Calculated properties

formula, functional, remark, result
amorphous Si0.56Mg0.39Ti0.05O1.61, r2SCAN+rVV10, a learned potential made the glass, mean Born charge (Mg) 2.05 e; mean Born charge (O) -1.72 e; mean Born charge (Si) 3.16 e; mean Born charge (Ti) 3.99 e
amorphous GeTiOx (Ge:Ti = 89:11), r2SCAN+rVV10, a learned potential made the glass, mean Born charge (Ge) 3.36 e; mean Born charge (O) -1.71 e; mean Born charge (Ti) 4.02 e
amorphous silicon boron oxynitride (Si0.79B0.21O0.948N0.632), r2SCAN+rVV10, a learned potential made the glass, mean Born charge (B) 2.10 e; mean Born charge (N) -2.11 e; mean Born charge (O) -1.81 e; mean Born charge (Si) 3.29 e
amorphous Zn31Sn30In29Ga10 oxide, r2SCAN+rVV10, a learned potential made the glass, mean Born charge (Ga) 3.02 e; mean Born charge (In) 3.29 e; mean Born charge (O) -2.09 e; mean Born charge (Sn) 3.97 e; mean Born charge (Zn) 2.19 e
amorphous As38Ge27Se35, r2SCAN+rVV10, a learned potential made the glass, mean Born charge (As) 0.02 e; mean Born charge (Ge) 1.99 e; mean Born charge (Se) -1.56 e
amorphous Ge38Sb19Se43, r2SCAN+rVV10, a learned potential made the glass, mean Born charge (Ge) 1.73 e; mean Born charge (Sb) 1.31 e; mean Born charge (Se) -2.02 e
amorphous silicon yttrium aluminum oxynitride (Si0.4Y0.32Al0.28O1.389N0.208), r2SCAN+rVV10, a learned potential made the glass, mean Born charge (Al) 2.75 e; mean Born charge (N) -2.28 e; mean Born charge (O) -1.96 e; mean Born charge (Si) 3.18 e; mean Born charge (Y) 3.64 e
amorphous Ge40Te42Se18, r2SCAN+rVV10, a learned potential made the glass, mean Born charge (Ge) 2.23 e; mean Born charge (Se) -1.95 e; mean Born charge (Te) -1.20 e
"amorphous BCNH (atomic ratio B:C:N:H = 44:7:41:8, 2.928 g/cm3)", r2SCAN+rVV10, a learned potential made the glass; the glass is under strong stress, mean Born charge (B) 1.97 e; mean Born charge (C) -0.33 e; mean Born charge (H) 0.09 e; mean Born charge (N) -2.10 e
amorphous Sn75Ga13Zn12 oxide, r2SCAN+rVV10, a learned potential made the glass, mean Born charge (Ga) 3.07 e; mean Born charge (O) -2.06 e; mean Born charge (Sn) 4.10 e; mean Born charge (Zn) 2.26 e
amorphous Zr0.46Hf0.31Ta0.23O2.12, r2SCAN+rVV10, a learned potential made the glass, mean Born charge (Hf) 5.13 e; mean Born charge (O) -2.53 e; mean Born charge (Ta) 5.88 e; mean Born charge (Zr) 5.23 e
amorphous Bi0.68Pb0.32O1.34, r2SCAN+rVV10, a learned potential made the glass; the cells have voids, mean Born charge (Bi) 3.66 e; mean Born charge (O) -2.52 e; mean Born charge (Pb) 2.78 e
amorphous Zn0.74Hf0.15Sn0.11O1.26, r2SCAN+rVV10, a learned potential made the glass, mean Born charge (Hf) 4.85 e; mean Born charge (O) -2.18 e; mean Born charge (Sn) 4.00 e; mean Born charge (Zn) 2.14 e
amorphous Si0.67Al0.33O1.83, r2SCAN+rVV10, a learned potential made the glass, mean Born charge (Al) 2.61 e; mean Born charge (O) -1.62 e; mean Born charge (Si) 3.16 e
amorphous indium tin oxide (Sn/(In+Sn) = 0.5), r2SCAN+rVV10, a learned potential made the glass, mean Born charge (In) 3.35 e; mean Born charge (O) -2.12 e; mean Born charge (Sn) 4.08 e
amorphous Si69Ge31 oxide, r2SCAN+rVV10, a learned potential made the glass, mean Born charge (Ge) 3.17 e; mean Born charge (O) -1.61 e; mean Born charge (Si) 3.24 e
amorphous silicon aluminum oxynitride (Si0.93Al0.07O1.087N0.585), r2SCAN+rVV10, a learned potential made the glass, mean Born charge (Al) 2.65 e; mean Born charge (N) -2.09 e; mean Born charge (O) -1.78 e; mean Born charge (Si) 3.19 e
amorphous Ge20Te30S25Se25, r2SCAN+rVV10, a learned potential made the glass, mean Born charge (Ge) 2.65 e; mean Born charge (S) -1.49 e; mean Born charge (Se) -1.07 e; mean Born charge (Te) 0.37 e
"amorphous silicon-nitrogen (48 at.% Si and 52 at.% N, 2.686 g/cm3)", r2SCAN+rVV10, a learned potential made the glass, mean Born charge (N) -2.62 e; mean Born charge (Si) 2.84 e
amorphous Se0.49Ge0.28Si0.23, r2SCAN+rVV10, a learned potential made the glass, mean Born charge (Ge) 1.26 e; mean Born charge (Se) -1.56 e; mean Born charge (Si) 1.82 e
"amorphous SiH (atomic ratio Si:H = 78:22, 2.140 g/cm3)", r2SCAN+rVV10, a learned potential made the glass, mean Born charge (H) -0.63 e; mean Born charge (Si) 0.18 e
amorphous tin indium oxide (In/(Sn+In) = 0.35), r2SCAN+rVV10, a learned potential made the glass, mean Born charge (In) 3.38 e; mean Born charge (O) -2.10 e; mean Born charge (Sn) 4.11 e
amorphous Sn49Al40In11 oxide, r2SCAN+rVV10, a learned potential made the glass, mean Born charge (Al) 2.91 e; mean Born charge (In) 3.34 e; mean Born charge (O) -2.01 e; mean Born charge (Sn) 4.05 e
amorphous Hf57Nb23Ti20 oxide, r2SCAN+rVV10, a learned potential made the glass, mean Born charge (Hf) 5.23 e; mean Born charge (Nb) 5.84 e; mean Born charge (O) -2.50 e; mean Born charge (Ti) 4.89 e